Calculations on the (010) surface of Ag2GeTe2Se [Imm2] (sites: 1) with RPA, on RPBE's structures (remark: relaxed again to a volume 10% larger than its try's) yield an adsorption energy of OOH in the random phase approximation of 4.24 eV. Calculations on the (112) surface of famatinite-type Cu3SbSe4 (sites: 2) with RPA, on RPBE's structures yield an adsorption energy of OOH in the random phase approximation of 3.77 eV.